Calculated properties

Within DFT-PBEsol, the (100) facet of monoclinic MoW2Si6 (#12) (t_film = 7.8 Å) is found to have a mean distance to the nearest neighbour of 2.535 Å, a distance between the film's outermost nuclei of 6.340 Å and a shortest distance between two atoms of 2.521 Å. The (110) surface of Ga3AsSb2 (Cmc21) (12.4 Å film) was studied in DFT-r2SCAN, where its electron affinity equals 3.8 eV.